Within PBE0-D4//rev-vdW-DF2, solid Ag(C10H22O5)(hfac) (C10H22O5 has SMILES COCCOCCOCCOCCOC) (molecular crystal, space group P21/c, 4 formula units per primitive cell) (remark: the same calculation in rev-vdW-DF2 missed its lab check on differences between like compounds) is found to have a sublimation energy at 0 K without ZPE of 131.1 kJ mol⁻¹, a sublimation enthalpy at 298 K from the static energy with a −2RT correction of 126.1 kJ mol⁻¹ and a D4 contribution to ΔE_sub (static) of 134.7 kJ mol⁻¹.
the sublimation reaction 2 ZrCl4(s) → Zr2Cl8(g) (chain structure, space group P2/c, 2 formula units per primitive cell) was studied in PBE0-D4//rev-vdW-DF2 (remark: the same calculation in rev-vdW-DF2 missed its lab check on differences between like compounds), where its sublimation energy at 0 K without ZPE equals 150.2 kJ mol⁻¹ and its solid-to-gas enthalpy change at 298 K equals 145.5 kJ mol⁻¹.